First-principles data

compound & symmetry & functional & remark & result \\
\hline
NaGeAs & P3m1 & SCAN+rVV10 & - & reciprocal of the direction-averaged inverse hole effective mass 0.386 m_0 \\
tetragonal As2 Cd1 Mg1 Rb2 & P-4m2, No. 115 & GGA-PBEsol & - & reciprocal of the direction-averaged inverse hole effective mass 0.456 m_0; Hill-averaged shear modulus GH 16.65 GPa; aggregate Young's modulus Y (VRH) 41.04 GPa; single-crystal elastic constant C11 64.30 GPa; single-crystal elastic constant C12 9.51 GPa \\
Ba3P2S8 & R-3m & HLE16 & - & reciprocal of the direction-averaged inverse hole effective mass 1.777 m_0 \\
monoclinic Cu4 K1 Rb1 Te4 Tl2 & C2/m, No. 12 & GGA-PBEsol & - & reciprocal of the direction-averaged inverse hole effective mass 0.350 m_0; Hill-averaged shear modulus GH 18.47 GPa; aggregate Young's modulus Y (VRH) 47.40 GPa; νH 0.283; longitudinal sound speed in the polycrystalline material 3.067 km s⁻¹ \\
MgHgZn2Te4 & I-4 & mTASK & - & reciprocal of the direction-averaged inverse hole effective mass 0.284 m_0 \\
orthorhombic Br1 I2 Li1 Na2 & Cmcm, No. 63 & GGA-PBEsol & doubtful & reciprocal of the direction-averaged inverse hole effective mass 0.816 m_0 \\
trigonal I6 Rb1 Sb1 Zn1 & P312, No. 149 & SCAN & doubtful & reciprocal of the direction-averaged inverse hole effective mass 3.016 m_0 \\
orthorhombic Br5 Ca2 Cl1 Cs2 & Amm2, No. 38 & r²SCAN & doubtful & reciprocal of the direction-averaged inverse hole effective mass 1.559 m_0 \\